Q: What does LAK on r2SCAN geometries give for an O atom (bonded to 2 Ga and 1 Zn; 3.70 Å from the defect) at interstitial H (charge -1; as a hydroxyl; nearest metals Ga at 2.4 Å, Zn at 2.5 Å, Zn at 2.5 Å, Ga at 2.6 Å and Ga at 2.7 Å) in amorphous Ga-Zn oxide (Ga:Zn = 5:1) (remark: such values missed their lab check; a learned potential made the glass; metals trap two of the electrons; includes a lasting rearrangement of the glass)?
A: The NQCC C_Q for ¹⁷O is 4.74 MHz.

Task: estimate the HSE06 on r2SCAN geometries result for an O atom (bonded to 2 In and 1 Ga; 2.96 Å from the defect) at interstitial H (charge -1; as a hydroxyl; nearest metals Zn at 2.5 Å, Zn at 2.6 Å, Zn at 2.6 Å, Zn at 2.6 Å and In at 2.7 Å) in amorphous In-Ga-Zn-O (In:Ga:Zn = 1:1:2) (remark: such values missed their lab check; a learned potential made the glass; it may ionize in a larger cell; metals trap two of the electrons, and in HSE06 such forms are almost never as stable as charge +1; includes a lasting rearrangement of the glass).
Answer: NQCC C_Q for ¹⁷O 5.13 MHz

Q: What does DFT-r2SCAN give for an O atom (bonded to 2 In and 1 Ga; to 3 In and 1 Ga without the defect; 3.45 Å from the defect) at an O vacancy with one H 2.3 Å away (charge -1; as H on metal; the missing O was bonded to 1 In and 2 Ga; the metals nearest to the vacant site are Ga at 1.7 Å, In at 1.7 Å, Ga at 2.2 Å, Zn at 3.2 Å and In at 3.2 Å) in amorphous In-Ga-Zn oxide (In:Ga:Zn = 2:1:1) (remark: such values missed their lab check; a learned potential made the glass; it may ionize in a larger cell; metals trap two of the electrons, and in HSE06 such forms are almost never as stable as charge +1; the sign means little, as η is near 1)?
A: The NQCC C_Q for ¹⁷O is 4.31 MHz and the EFG asymmetry parameter η is 0.93.

Task: estimate the LAK on r2SCAN geometries result for an O atom (bonded to 1 In and 2 Ga; 2.61 Å from the defect) at interstitial H (charge +1; as a hydroxyl; nearest metals Ga at 2.3 Å, In at 2.6 Å, In at 2.6 Å, Ga at 2.7 Å and Ga at 2.7 Å) in indium gallium oxide (amorphous, 1 In per 2 Ga) (remark: such values missed their lab check; a learned potential made the glass; the sign means little, as η is near 1).
Answer: NQCC C_Q for ¹⁷O -4.83 MHz

Q: What does HSE06 on r2SCAN geometries give for an O atom (bonded to 3 In; 3.84 Å from the defect) at an O vacancy holding one H (charge +1; as H on metal; the missing O was bonded to 4 In; nearest metals In at 2.0 Å, In at 2.4 Å, In at 2.4 Å, In at 2.9 Å and In at 3.4 Å) in indium zinc oxide (amorphous, 5 In per 1 Zn) (remark: such values missed their lab check; a learned potential made the glass)?
A: The NQCC C_Q for ¹⁷O is 5.13 MHz.

Task: estimate the HSE06 on r2SCAN geometries result for an O atom (of a hydroxyl; neighbours Ga at 1.89 Å (which has 4 O), Ga at 2.14 Å (5 O); H at 0.979 Å; 0.98 Å from the defect) at interstitial H (charge +1; as a hydroxyl; nearest metals Ga at 2.3 Å, Ga at 2.6 Å, Ga at 2.7 Å, Ga at 3.1 Å and Ga at 3.3 Å) in gallium zinc oxide (amorphous, 2 Ga per 1 Zn) (remark: such values missed their lab check; a learned potential made the glass; includes a lasting rearrangement of the glass; the sign means little, as η is near 1).
Answer: NQCC C_Q for ¹⁷O 6.33 MHz and EFG asymmetry parameter η 0.84

Task: estimate the HSE06 on r2SCAN geometries result for an O atom (neighbours Ga at 1.84 Å (which has 4 O), Ga at 1.89 Å (4 O), Zn at 2.01 Å (5 O); 2.53 Å from the defect) at an O vacancy with one H 3.9 Å away (charge -1; as H on metal; the missing O was bonded to 2 In and 1 Ga; the metals nearest to the vacant site are In at 1.6 Å, In at 2.0 Å, In at 2.9 Å, In at 3.5 Å and Ga at 3.5 Å) in amorphous InGaZnO4 with a low mass density of 5.24 g cm⁻³ (remark: such values missed their lab check; a learned potential made the glass; metals trap two of the electrons, and in HSE06 such forms are almost never as stable as charge +1).
Answer: NQCC C_Q for ¹⁷O 4.83 MHz and EFG asymmetry parameter η 0.43

Task: estimate the r2SCAN with semicore states result for an O atom (bonded to 2 Ga and 1 Zn at 1.86 to 1.92 Å) in amorphous In-Ga-Zn oxide (In:Ga:Zn = 1:4:1) (defect-free, quenched sample 4) (remark: such values missed their lab check; a learned potential made the glass).
Answer: NQCC C_Q for ¹⁷O 5.39 MHz

Q: What does DFT-r2SCAN give for an O atom (neighbours Zn at 1.92 Å (which has 4 O), In at 2.06 Å (5 O), In at 2.18 Å (5 O), In at 2.59 Å (4 O); 3.6 Å from the defect) at an O vacancy (charge 0; the missing O was bonded to 2 In, 1 Ga and 1 Zn; nearest metals In at 1.7 Å, In at 1.9 Å, Zn at 2.6 Å, Ga at 3.2 Å and Ga at 3.3 Å) in amorphous In-Ga-Zn-O (In:Ga:Zn = 5:1:3) (remark: such values missed their lab check; a learned potential made the glass)?
A: The NQCC C_Q for ¹⁷O is 3.04 MHz and the EFG asymmetry parameter η is 0.34.

Q: What does HSE06 on r2SCAN geometries give for an O atom (bonded to 3 In; 3.31 Å from the defect) at interstitial H (charge +1; as a hydroxyl; nearest metals In at 2.6 Å, In at 2.7 Å, In at 2.7 Å, Zn at 2.8 Å and In at 2.9 Å) in indium zinc oxide (amorphous, 2 In per 1 Zn) (remark: such values missed their lab check; a learned potential made the glass; includes a lasting rearrangement of the glass)?
A: The NQCC C_Q for ¹⁷O is 6.36 MHz.

Task: estimate the DFT-r2SCAN result for an O atom (bonded to 3 Ga; 2.59 Å from the defect) at an O vacancy holding two H (charge +2; as one H on metal and a hydroxyl; the missing O was bonded to 1 In and 2 Ga; nearest metals Ga at 1.8 Å, Ga at 1.9 Å, In at 2.3 Å, Ga at 3.1 Å and Ga at 3.3 Å) in indium gallium oxide (amorphous, 1 In per 5 Ga) (remark: such values missed their lab check; a learned potential made the glass).
Answer: NQCC C_Q for ¹⁷O 5.42 MHz and EFG asymmetry parameter η 0.06

Q: What does HSE06 on r2SCAN geometries give for an O atom (bonded to 5 Zn; to 4 Zn without the defect; 3.93 Å from the defect) at interstitial H (charge +1; as a hydroxyl; nearest metals Zn at 2.2 Å, Zn at 2.3 Å, Zn at 2.4 Å, Zn at 2.5 Å and Zn at 2.6 Å) in indium zinc oxide (amorphous, 1 In per 5 Zn) (remark: such values missed their lab check; a learned potential made the glass)?
A: The NQCC C_Q for ¹⁷O is 3.37 MHz.

Task: estimate the HSE06 on r2SCAN geometries result for an O atom (bonded to 3 In and 1 Ga; 3.58 Å from the defect) at an O vacancy (charge +2; the missing O was bonded to 1 In and 2 Ga; nearest metals Ga at 2.1 Å, Ga at 2.2 Å, In at 2.3 Å, Ga at 3.2 Å and In at 3.5 Å) in indium gallium oxide (amorphous, 2 In per 1 Ga) (remark: such values missed their lab check; a learned potential made the glass).
Answer: NQCC C_Q for ¹⁷O -3.47 MHz

Task: estimate the DFT-r2SCAN result for an O atom (bonded to 1 In, 1 Ga and 2 Zn; 3.52 Å from the defect) (the lower in coupling of 2 such) at interstitial H (charge +1; as a hydroxyl; nearest metals Ga at 2.4 Å, Ga at 2.5 Å, Zn at 2.8 Å, In at 3.4 Å and Zn at 3.5 Å) in amorphous In-Ga-Zn-O (In:Ga:Zn = 1:3:6) (remark: such values missed their lab check; a learned potential made the glass).
Answer: NQCC C_Q for ¹⁷O -4.25 MHz and EFG asymmetry parameter η 0.57

Q: What does HSE06 on r2SCAN geometries give for an O atom (bonded to 2 In, 1 Ga and 1 Zn; 3.25 Å from the defect) at an O vacancy with one H 3.7 Å away (charge -1; as H on metal; the missing O was bonded to 1 In, 1 Ga and 2 Zn; the metals nearest to the vacant site are Zn at 1.6 Å, In at 2.0 Å, In at 2.2 Å, Zn at 2.3 Å and Ga at 3.0 Å) in amorphous In-Ga-Zn-O (In:Ga:Zn = 4:2:3) (remark: such values missed their lab check; a learned potential made the glass; it may ionize in a larger cell; metals trap two of the electrons, and in HSE06 such forms are almost never as stable as charge +1)?
A: The NQCC C_Q for ¹⁷O is -2.98 MHz.

Task: estimate the HSE06 on r2SCAN geometries result for an O atom (bonded to 4 Zn; 3.46 Å from the defect) at an O vacancy with one H 2.4 Å away (charge -1; as H on metal; the missing O was bonded to 2 In and 2 Zn; the metals nearest to the vacant site are In at 1.8 Å, Zn at 2.2 Å, In at 2.4 Å, Zn at 2.4 Å and Zn at 3.5 Å) in indium zinc oxide (amorphous, 1 In per 2 Zn) (remark: such values missed their lab check; a learned potential made the glass; it may ionize in a larger cell; metals trap two of the electrons, and in HSE06 such forms are almost never as stable as charge +1).
Answer: NQCC C_Q for ¹⁷O 2.01 MHz

Task: estimate the DFT-r2SCAN result for an O atom (bonded to 2 In, 1 Ga and 1 Zn; 3.21 Å from the defect) at an O vacancy with one H 2.3 Å away (charge -1; as H on metal; the missing O was bonded to 2 In and 1 Zn; the metals nearest to the vacant site are In at 1.6 Å, In at 1.8 Å, Zn at 2.3 Å, Zn at 2.8 Å and Zn at 3.3 Å) in amorphous In-Ga-Zn-O (In:Ga:Zn = 2:1:2) (remark: such values missed their lab check; a learned potential made the glass; metals trap two of the electrons, and in HSE06 such forms are almost never as stable as charge +1).
Answer: NQCC C_Q for ¹⁷O 3.05 MHz and EFG asymmetry parameter η 0.27

Task: estimate the DFT-r2SCAN result for an O atom (bonded to 2 Ga and 2 Zn; to 1 Ga and 2 Zn without the defect; 3.88 Å from the defect) at interstitial H (charge -1; as a hydroxyl; nearest metals Ga at 2.5 Å, Zn at 2.5 Å, Zn at 2.6 Å, Ga at 2.7 Å and In at 2.9 Å) in amorphous In-Ga-Zn oxide (In:Ga:Zn = 1:3:2) (remark: such values missed their lab check; a learned potential made the glass; metals trap two of the electrons, and in HSE06 such forms are almost never as stable as charge +1; includes a lasting rearrangement of the glass).
Answer: NQCC C_Q for ¹⁷O 2.85 MHz and EFG asymmetry parameter η 0.78

Q: What does LAK on r2SCAN geometries give for an O atom (bonded to 4 In; 2.85 Å from the defect) at interstitial H (charge +1; as a hydroxyl; nearest metals In at 2.5 Å, In at 2.6 Å, In at 2.7 Å, In at 2.8 Å and In at 2.9 Å) in amorphous In2O3 (remark: such values missed their lab check; a learned potential made the glass)?
A: The NQCC C_Q for ¹⁷O is -0.57 MHz.

Q: What does LAK on r2SCAN geometries give for an O atom (bonded to 1 Ga and 2 Zn; 3.82 Å from the defect) at an O vacancy (charge +2; the missing O was bonded to 2 Ga and 1 Zn; nearest metals Ga at 2.0 Å, Ga at 2.1 Å, Zn at 2.5 Å, Ga at 3.3 Å and Ga at 3.4 Å) in gallium zinc oxide (amorphous, 1 Ga per 1 Zn) (remark: such values missed their lab check; a learned potential made the glass)?
A: The NQCC C_Q for ¹⁷O is 4.53 MHz.

Task: estimate the DFT-r2SCAN result for an O atom (bonded to 3 Ga; 3.60 Å from the defect) at an O vacancy holding one H (charge -1; as H on metal; the missing O was bonded to 3 Ga; nearest metals Ga at 2.0 Å, Ga at 2.0 Å, Ga at 2.6 Å, Ga at 2.7 Å and Ga at 3.0 Å) in Ga2O3 (amorphous) (remark: such values missed their lab check; a learned potential made the glass; metals trap two of the electrons).
Answer: NQCC C_Q for ¹⁷O 4.51 MHz and EFG asymmetry parameter η 0.35

Q: What does DFT-r2SCAN give for an O atom (bonded to 2 In and 2 Ga; to 2 In and 1 Ga without the defect; 3.15 Å from the defect) at interstitial H (charge -1; as a hydroxyl; nearest metals In at 2.6 Å, In at 2.6 Å, Ga at 2.7 Å, In at 2.7 Å and Ga at 3.0 Å) in amorphous In-Ga-Zn-O (In:Ga:Zn = 3:2:1) (remark: such values missed their lab check; a learned potential made the glass; it may ionize in a larger cell; metals trap two of the electrons, and in HSE06 such forms are almost never as stable as charge +1)?
A: The NQCC C_Q for ¹⁷O is -2.31 MHz and the EFG asymmetry parameter η is 0.89.

Task: estimate the DFT-r2SCAN result for an O atom (bonded to 1 In and 3 Zn; 3.24 Å from the defect) at an O vacancy (charge 0; the missing O was bonded to 4 Zn; nearest metals Zn at 1.6 Å, Zn at 1.8 Å, Zn at 1.9 Å, Zn at 2.1 Å and Zn at 3.5 Å) in amorphous In-Zn oxide (In:Zn = 1:3) (remark: such values missed their lab check; a learned potential made the glass).
Answer: NQCC C_Q for ¹⁷O 2.63 MHz and EFG asymmetry parameter η 0.36

Task: estimate the LAK on r2SCAN geometries result for an O atom (bonded to 3 In and 1 Zn; 2.40 Å from the defect) at an O vacancy (charge +2; the missing O was bonded to 4 In; nearest metals In at 2.2 Å, In at 2.6 Å, In at 2.7 Å, In at 3.1 Å and In at 3.6 Å) in amorphous In-Ga-Zn oxide (In:Ga:Zn = 3:1:1) (remark: such values missed their lab check; a learned potential made the glass).
Answer: NQCC C_Q for ¹⁷O 3.27 MHz